First-principles data

At the DFT-LDA level, KFe<sub>2</sub>As<sub>2</sub> (I4/mmm) shows a density of states within about 0.2 eV of the Fermi level of 0.924 states/eV per atom, a spin polarisation near the Fermi level of -63.78 % and a largest spin moment on one atom of 0.760 μB.
At the PET-OMat-S (machine-learned potential) level, Ga<sub>8</sub>NAs<sub>4</sub>Sb<sub>3</sub> (P3m1) shows a lowest optical phonon at the zone centre (negative if imaginary) of -48.50 cm⁻¹.
According to r2SCAN meta-GGA, CoIrCuAl (I-4m2) has a net magnetic moment of 0.55 μB per atom.
According to LAK, SrAgMnAs2 (I-4m2) has a density of states within about 0.2 eV of the Fermi level of 0.258 states/eV per atom, a spin polarisation near the Fermi level of 75.78 % and a largest spin moment on one atom of 4.096 μB.
At the DFT (PBEsol) level, ordered Na<sub>0.4</sub>Li<sub>0.6</sub>F (I4/mmm) (-3% (001) biaxial strain) shows a strain normal to the (001) plane of 1.657 %.
At the DFT (PBE) level, RbGa<sub>3</sub> (I-4m2) (-1.2% (100) biaxial strain) shows a lattice constant a of 6.425 Å, a lattice constant c of 15.06 Å, a density of 4.723 g/cm³, a mean distance to the nearest neighbour of 2.833 Å, a shortest distance from Ga to its first shell of neighbours of 2.496 Å and a longest distance from Ga to its first shell of neighbours of 2.858 Å. Experiment gives unstrained RbGa3 (RbGa3 type, I-4m2) a = 6.315, c = 15 Å.
According to r2SCAN meta-GGA, ScNbCS (R3m) has a lattice constant a of 3.347 Å, a lattice constant c of 17.80 Å, a density of 5.250 g/cm³ and a mean distance to the nearest neighbour of 2.334 Å.
According to DFT-LDA, Al<sub>4</sub>PAsSb<sub>2</sub> (I-4) has a formation energy of -0.31 eV per atom.
At the DFT (PBEsol) level, Pd<sub>3</sub>Co<sub>3</sub>GeSi<sub>2</sub> (P-6) (antiferromagnetic order between adjacent (0001) planes) shows a density of states within about 0.4 eV of the Fermi level of 0.909 states/eV per atom and a largest spin moment on one atom of 0.441 μB.
At the MACE-MPA-0 (machine-learned potential) level, Nb3C2 (P63/mmc) shows a volume of 13.5 Å³ per atom.
According to DFT (PBEsol), ordered Cd<sub>0.2</sub>Hg<sub>0.8</sub>S (R3m) has a volume of 25.3 Å³ per atom.
According to PBE+D3(BJ), a two-dimensional (2D) nanosheet of SnS has an electron affinity of 3.54 eV.